Simulation summary

- cubic LaYAgCu(110) (space group F-43m), d_slab = 5.1 Å: r²SCAN+SOC E_vac − E_F 2.91 eV
- tetragonal Y3ScAl4 (space group P4/mmm), zinc substitutional on aluminum (ZnAl) (8-fold site), 1-in-16 replacement: DFT-r2SCAN lattice constant a 3.539 Å, lattice constant c 14.22 Å, ⟨d⟩ from the doped site to its 8 NNs 3.084 Å, change in cell volume per atom -0.309 %
- monoclinic Li2MnTeO6 (space group C2): r²SCAN+rVV10 calculated widest gap in the density of states around E_F 2.148 eV, calculated occupied-unoccupied gap 2.148 eV
- La3P2S (space group P-3m1): MACE-MPA-0 (machine-learned potential) bulk modulus K 74 GPa
- rhombohedral Ti3TaCo8 (space group R3m), neutral cobalt monovacancy (VCo) (site 1 of 4), pure-element reservoirs, 36-atom supercell: DFT-PBEsol ΔE_f 2.01 eV
- cubic Co2FeSi (space group Fm-3m), copper substitutional on iron (CuFe), 1-in-8 replacement: DFT-HSE06 density of electronic states g(E) within roughly 0.4 eV on either side of the Fermi level 0.214 states/eV per atom, near-E_F spin polarization 15.59 %, total magnetization of the cell 41.17 Bohr magnetons, largest single-site spin moment (m_max) 3.252 Bohr magnetons
- cubic ScNi4Ga (space group F-43m), gold substitutional on nickel (AuNi), 1-in-16 replacement: DFT-HSE06 substitution energy E_sub 0.38 eV
- rhombohedral Sr3MoO6 (space group R-3): AM05 calculated widest gap in the density of states around E_F 2.597 eV, calculated occupied-unoccupied gap 2.597 eV